| Compound | Space group | Case | Method | Direction-averaged lattice thermal conductivity at 200 K from the phonon BTE with a machine-learning interatomic potential [W m⁻¹ K⁻¹] | Largest principal value of the lattice thermal conductivity tensor at 200 K (machine learning interatomic potential, phonon BTE) [W m⁻¹ K⁻¹] | MLIP-BTE phonon thermal conductivity at 200 K, minimised over all directions [W m⁻¹ K⁻¹] | Lattice thermal conductivity anisotropy ratio κ_max/κ_min at 200 K (BTE, machine-learned potential) | Average isotopically pure lattice thermal conductivity at 200 K (BTE, machine-learning potential) [W m⁻¹ K⁻¹] | Mean relative phonon linewidth at 200 K (BTE, machine-learning potential) [%] |
|---|---|---|---|---|---|---|---|---|---|
| Cs2BaCeO4 | C2/m | temperature: 200 | Boltzmann equation in PET-OMat, on a structure that the potential relaxed and DFT didn't | 2.31 | 2.95 | 1.59 | 1.86 | 2.32 | 5.4 |
| RbNaBr2 | R-3m | temperature: 200 | Boltzmann equation in PET-MAD, on a structure that the potential relaxed and DFT didn't | 1.37 | 1.88 | 1.11 | 1.69 | 1.37 | 4.9 |